First-principles data

Y2Pt3InGa4 (space group P-4m2)
functional: DFT-r2SCAN
unscreened free-electron (Drude) plasma energy: 4.97 eV
minimum unscreened ħω_p over polarizations: 3.00 eV
lowest-energy plasmon: 14.53 eV
negative of the ratio of the real to the imaginary part of the permittivity at 633 nm: 0.26
solar absorptivity of the opaque material: 39 %
visible transmittance T_vis at a film thickness of 10 nm: 34 %

RbKTeO3 (space group P321)
functional: DFT-r2SCAN
electron DOS effective mass: 2.1 m₀
conduction-band effective DOS at 300 K: 7.8e+19 cm^-3
E_CB2 − E_CB1: 0.79 eV
effective mass of a hole (m*h): 5.9 m₀
hole DOS effective mass: 5.8 m₀
hole effective density of states (Nv) at 300 K: 3.5e+20 cm^-3